LaIrCoP2 (I-4m2), neutral Ir(La), 25-atom cell, chemical potentials of the pure elements
functional: HSE
remark: doubtful: it includes the strain energy of another functional's geometry
formation energy: 4.21 eV

ordered In0.2Al0.8N (Imm2), neutral In(Al) (site 1 of 2), 50-atom cell, chemical potentials of the pure elements
functional: HSE
formation energy: 3.60 eV

Mg7Sb (P-6m2), neutral Mg(Sb), Mg-rich environment, 48 atoms per supercell
functional: GGA-PBEsol
remark: doubtful
formation energy: 0.08 eV

VTa2NbC4 (I-4m2), neutral Va(C) (next to 1 Nb, 3 Ta and 2 V), 32-atom cell, chemical potentials of the pure elements
functional: r²SCAN+SOC
formation energy: 0.32 eV

CaY2Rh9 (C2/m), neutral C interstitial, 36-atom cell, from the pure elements
functional: HSE
remark: doubtful: it includes the strain energy of another functional's geometry
formation energy: 1.22 eV

ZrWN2 (P-6m2), neutral W(Zr), 32-atom cell, chemical potentials of the pure elements
functional: MACE-MPA-0 (machine-learned potential)
formation energy: 2.59 eV

Hf3S5Te (P31m), neutral S-on-Te antisite, 54-atom cell, from the pure elements
functional: PET-OMat-S+D3(BJ) (machine-learned potential)
formation energy: -1.37 eV

Pt4Ni3Ga (C2/m), neutral Vac(Ga), 32-atom cell, chemical potentials of the pure elements
functional: SOGGA
remark: doubtful: it includes the strain energy of another functional's geometry
formation energy: 3.23 eV

Cd5HgS3Se3 (Cm), neutral S(i), 36-atom cell, chemical potentials of the pure elements
functional: GAM
remark: doubtful: it includes the strain energy of another functional's geometry
formation energy: 1.76 eV

LaRu2Ga2B (P4/mmm), neutral Ga-on-B antisite, 24-atom cell, from the pure elements
functional: r²SCAN
formation energy: 1.77 eV

ordered In0.25Ga0.75Sb (R3m), neutral Vac(Sb) (site 8 of 8), 48-atom cell, chemical potentials of the pure elements
functional: SevenNet-0 (machine-learned potential)
formation energy: 1.78 eV

ordered Zr0.5Ti0.5Pd7 (P4/mmm), neutral Vac(Pd) (site 3 of 5), 32-atom cell, chemical potentials of the pure elements
functional: MACE-MPA-0 (machine-learned potential)
formation energy: 1.38 eV

InAl2Sb3 (Pm), neutral Sb(In) (site 2 of 2), 48-atom cell, chemical potentials of the pure elements
functional: r²SCAN+D3(BJ)-ATM
remark: doubtful: it includes the strain energy of another functional's geometry
formation energy: 1.79 eV

Ti6TaCo5 (Immm), neutral Ti vacancy (next to 7 Co, 1 Ta and 6 Ti), 24-atom cell, from the pure elements
functional: PET-OMat-S (machine-learned potential)
formation energy: 2.52 eV

Ba3Ca (Fm-3m), neutral Ca interstitial, 32-atom cell, Ba-rich
functional: r²SCAN
remark: doubtful: it includes the strain energy of another functional's geometry
formation energy: 1.57 eV

Ti5Ge3N (P63/mcm), neutral Vac(Ti) (8-fold site), 36-atom cell, chemical potentials of the pure elements
functional: r²SCAN+D3(BJ)-ATM
formation energy: 2.43 eV